## Al3 N4 Sc1 (space group Cm)
HSE06 results
computed bandgap energy: 5.03 eV

## Na2 O3 Si1 (space group Cmc2₁)
HSE06 results
computed bandgap energy: 5.75 eV

## TiTa4C5 (space group I4/m)
r2SCAN results
density ρ: 12.64 g/cm3
E_hull (compound itself excluded from the hull): -2 meV atom⁻¹
E_coh: 8.25 eV/atom
N(EF): 0.30 per eV per atom

## B3 Li1 Na1 Si1 (space group P6₃mc)
r2SCAN results
bulk modulus B: 43 GPa

## Ag1 Ba3 O9 Ru2 (space group P6₃/mmc), (101̄1) slab
r2SCAN results
surface energy per unit area: 0.71 J/m^2

## In2Se (space group P-3m1), (10-10) surface
r2SCAN+rVV10 results
surface energy per unit area: 0.37 J/m^2

## At1 Cd26 Cu1 Se26 (space group F4̄3m)
HSEsol results
density ρ: 5.77 g/cm3
E_hull (compound itself excluded from the hull): 11 meV atom⁻¹

## F1 H1 O9 Zn9 (space group Pm), (100) slab
r2SCAN+rVV10 results
semilocal electron affinity χ = E_vac − EC: 6.70 eV
semi-local DFT ionization potential (IP): 8.03 eV

## Ga2 Hf2 N1 (space group P6₃/mmc), (101̄2) slab
r2SCAN results
remark: perhaps lowered by a distortion
surface energy per unit area: 1.51 J/m^2

## As1 C3 Hf2 Nb2 (space group P6₃/mmc)
PBEsol results
total magnetic moment per atom: 0.00 μ_B/atom

## ScHfW3C5 (space group Pmm2)
r2SCAN results
total magnetic moment per atom: 0.00 μ_B/atom

## Ag1 Cu2 Ta1 Te4 (space group P4̄2m), interstitial H atom (Hᵢ)
r2SCAN+rVV10, against HSE06's band edges results
donor level below the CBM: 1.27 eV
acceptor ionisation energy (EA − EV): 0.83 eV
distance of the deepest charge transition level from the closer band edge: 0.83 eV
formation energy of H_i⁺ at the VBM: 1.40 eV

## cubic HfW₂O₈
HSE06 results
computed minimum direct energy gap: 5.53 eV
computed band gap with SOC: 5.40 eV

## Ag14Hg7RuSi6O28 (space group C2)
r2SCAN results
heat of formation: -1.10 eV/atom

## Ba1 F7 Sb1 (space group P1̄)
HSE06 results
computed minimum direct energy gap: 5.67 eV

## O12 S1 Y2 Zr5 (space group P2₁/m)
G0W0 with spin-orbit coupling results
computed bandgap energy: 5.17 eV